{"compound": "palladium ditelluride", "system": "2D sheet, +2% in-plane biaxial strain", "method": "GLLB-SC", "mean electron mass [m_e]": 0.43}
{"compound": "CaH4ZnO4", "system": "sheet, -1% biaxial strain in its plane", "method": "rev-vdW-DF2", "mean electron mass [m_e]": 0.48}
{"compound": "ordered Zn₀.₅Hg₀.₅Br₂", "system": "2D sheet, +2.4% in-plane biaxial strain", "method": "PBE+D4", "electron affinity [eV]": 4.9}
{"compound": "anticotunnite sodium sulfide", "method": "r²SCAN", "energy of formation [eV/atom]": -1.3, "observed": "Na2S (Fm-3m): formation enthalpy -386.6 kJ/mol, or -1.3356 eV/atom (298 K)"}